Simulation summary

Formula	Space group	System	Theory	Remark	Result
Pt4S3Te5	P3m1	Br substituting for Te (site 2 of 5), 1 in 20	HSE03	-	density of states within about 0.4 eV of the Fermi level 0.271 states/eV per atom
WSSe	Pnnm	neutral V_S, 24-atom cell, from the pure elements	HSE06+D3(BJ)	doubtful: it includes the strain energy of another functional's geometry	formation energy 4.23 eV